Within r²SCAN+rVV10, Bi₆VO₁₂ in R3̄ is found to have a density of 9.06 g cm⁻³, an energy relative to competing phases of 95 meV/atom, a cohesive energy of 4.36 eV atom⁻¹ and an electronic DOS g(EF) of 0.45 per eV per atom.
Li₂HgSiSe₄ in Pmn2₁ was studied in r²SCAN+rVV10, where its density equals 4.88 g cm⁻³, its energy relative to competing phases equals -14 meV/atom and its cohesive energy equals 3.28 eV atom⁻¹.
Within DFT (r2SCAN), lanthanum magnesium titanate in P2₁/c is found to have a density of 6.07 g cm⁻³, an energy relative to competing phases of -29 meV/atom and a cohesive energy of 6.69 eV atom⁻¹.
Within DFT (r2SCAN), LaNiZn in P6̄2m is found to have a density of 7.38 g cm⁻³, an energy relative to competing phases of 7 meV/atom, a cohesive energy of 3.69 eV atom⁻¹ and an electronic DOS g(EF) of 0.70 per eV per atom.
Within DFT (r2SCAN), Ni₃In₇ in Im3̄m is found to have a density of 8.40 g cm⁻³, an energy relative to competing phases of -17 meV/atom, a cohesive energy of 3.25 eV atom⁻¹ and an electronic DOS g(EF) of 0.21 per eV per atom.
Within r²SCAN+rVV10, V₅Se₈ in C2/m is found to have a density of 5.87 g cm⁻³, an energy relative to competing phases of 107 meV/atom, a cohesive energy of 4.44 eV atom⁻¹ and an electronic DOS g(EF) of 0.29 per eV per atom.
CdGa₄Sb₄S in R3m was studied in r²SCAN+rVV10, where its density equals 5.44 g cm⁻³, its energy relative to competing phases equals 8 meV/atom and its cohesive energy equals 3.09 eV atom⁻¹.
Within DFT (r2SCAN), yttrium iron garnet in Ia3̄d is found to have a density of 5.20 g cm⁻³, an energy relative to competing phases of -16 meV/atom and a cohesive energy of 6.04 eV atom⁻¹. Measurements on it find a density of 5.17 g/cm³ (cubic, single crystal, 298 K).
Within DFT (r2SCAN), InNb₃O₉ in C2/c is found to have a density of 3.67 g cm⁻³, an energy relative to competing phases of 156 meV/atom and a cohesive energy of 6.19 eV atom⁻¹.
V₆GaBi in Pm3̄ was studied in DFT (r2SCAN), where its density equals 7.89 g cm⁻³, its energy relative to competing phases equals 101 meV/atom, its cohesive energy equals 4.20 eV atom⁻¹ and its electronic DOS g(EF) equals 0.20 per eV per atom.
delta-GaSe in P63mc was studied in r²SCAN+rVV10, where its density equals 5.03 g cm⁻³, its energy relative to competing phases equals -90 meV/atom and its cohesive energy equals 3.54 eV atom⁻¹. As measured, GaSe (phase not stated) has a density of 5.03 g/cm³ (298 K).
germanium diarsenide in Pbam was studied in r²SCAN+D4, where its density equals 5.09 g cm⁻³ and its energy relative to competing phases equals -23 meV/atom.
Within DFT (r2SCAN), wurtzite boron monophosphide is found to have a density of 2.97 g cm⁻³, an energy relative to competing phases of 14 meV/atom and a cohesive energy of 5.26 eV atom⁻¹. When BP (zincblende, F-43m) is measured, the density is 2.94 g/cm³ and the cohesive energy is 5.2 eV per atom.
Within DFT (r2SCAN), PtCu₆ in R3̄m is found to have a density of 11.29 g cm⁻³, an energy relative to competing phases of 52 meV/atom, a cohesive energy of 4.20 eV atom⁻¹ and an electronic DOS g(EF) of 0.29 per eV per atom.
shortite Na₂Ca₂(CO₃)₃ was studied in DFT (r2SCAN), where its density equals 2.64 g cm⁻³, its energy relative to competing phases equals -12 meV/atom and its cohesive energy equals 5.66 eV atom⁻¹. Experimentally, it has a density of 2.6 g/cm³ (shortite, printed as specific gravity).
Within r²SCAN+rVV10, Cs₄ZrTe₄ in P4₂/nmc is found to have a density of 4.11 g cm⁻³, an energy relative to competing phases of -16 meV/atom and a cohesive energy of 3.41 eV atom⁻¹.